An O atom (neighbours Ga at 1.94 Å (which has 4 O), In at 2.10 Å (4 O), In at 2.11 Å (5 O); 3.02 Å from the defect) at an O vacancy (charge +1; the missing O was bonded to 3 In; nearest metals In at 1.8 Å, In at 2.0 Å, In at 2.2 Å, Zn at 3.2 Å and Zn at 3.4 Å) in amorphous InGaZnO4 with a low mass density of 4.75 g cm⁻³ was studied in r2SCAN (remark: a learned potential made the glass; this form is never the stable one in HSE06), where its net s spin on the atom (in its PAW sphere) equals 0.007 electrons and its net p spin on the atom (in its PAW sphere) equals 0.062 electrons.
Within r2SCAN, an O atom (bonded to 1 In, 1 Ga and 1 Zn; to 1 In, 1 Ga and 2 Zn without the defect; 2.99 Å from the defect) at interstitial H (charge -1; as a hydroxyl; nearest metals Zn at 2.4 Å, Zn at 2.5 Å, In at 2.5 Å, In at 2.9 Å and In at 3.3 Å) in a-InGaZnO (In:Ga:Zn = 5:1:3) (remark: not checked against measurements; a learned potential made the glass; it may ionize in a larger cell; metals trap two of the electrons, and in HSE06 such forms are almost never as stable as charge +1; includes a lasting rearrangement of the glass; without the cell's charged background, about 0.2 eV higher per unit of positive charge; with the core hole its sign may differ) is found to have an initial-state O 1s binding-energy shift (relative to its element's mean in the defect-free film) of 0.27 eV and an initial-state O 1s binding-energy shift (relative to the same atom without the defect) of -0.38 eV.